At the HSE level, InGa₃O₆ in Cm, #8 shows a theoretical energy band gap of 3.38 eV. When (In0.25Ga0.75)2O3 (alloy) is measured, the band gap is 4.55 eV (film).

According to DFT-LDA, ScVFe₂ in Fm3̄m, #225 (compare: elements) has a V_LDA of 12.19 Å3/atom, an energy of formation ΔEf (DFT-LDA) of -0.145 eV per atom and a largest atomic magnetic moment in the local density approximation of 0.00 μ_B.

According to r²SCAN, ReRh in Pnma, #62 has a magnetic moment of 0.00 μ_B/atom.

At the r²SCAN level, Ru₂Rh₂Al₃Sn₂ in I4/mmm, #139 shows a magnetic moment of 0.00 μ_B/atom.

According to r²SCAN, Sc6Ti20WC26 in Fm-3m has a K0 of 232 GPa.

According to r²SCAN, the (11-22) surface of TaW3N6 in P63/mcm has an E_vac − EF of 4.91 eV.

According to r2SCAN+rVV10, ScAgSi in F4̄3m, #216 has a V/N of 19.7 Å3/atom.

According to HSE, Sn₃Nb₄O₁₆ in C2/m, #12 has a formation energy from the elements of -2.27 eV per atom.

According to r2SCAN+rVV10, the (310) Se₅S surface in C2, #5 has a γ_surf of 0.20 J m⁻².

At the r²SCAN level, Co₆GeSi in Pmmn, #59 shows a theoretical density of 8.60 g/cm3, a ΔE vs. competing phases of 19 meV/atom, a cohesive energy Ec of 4.74 eV per atom and a N(EF) of 0.72 per eV per atom.

According to r2SCAN+rVV10, MgZnTe₂ in R3m, #160 has a theoretical density of 4.66 g/cm3, a ΔE vs. competing phases of 24 meV/atom and a cohesive energy Ec of 2.88 eV per atom.

According to band alignment in G0W0 (on r2SCAN's bands), the (001) surface of TiSnMoO7 in P21/m has a G0W0 ionization potential of 9.89 eV and a depth of the G0W0 conduction band minimum below the vacuum level at the most stable surface of 6.24 eV.

According to r2SCAN+rVV10, La₃Ga₂O₂Br in I4̄m2, #119 has a theoretical density of 6.19 g/cm3, a ΔE vs. competing phases of 114 meV/atom, a cohesive energy Ec of 5.48 eV per atom and a N(EF) of 0.38 per eV per atom.

At the r²SCAN level, the (311) surface of HfCu4Ag in F-43m shows a γ_surf of 1.90 J m⁻².

According to r2SCAN+D4, HfTaSe₄ in P2/m, #10 has a formation energy from the elements of -1.20 eV per atom.

According to r²SCAN, Hf3Os2Tl in P4/mmm has a shear modulus μ of 70.5 GPa and an elastic modulus of 181 GPa.